* zinc-blende BeTe: r2SCAN static relative permittivity 8.2
* hexagonal Na2CO3: HSE06 magnetic moment 0.00 Bohr magnetons per atom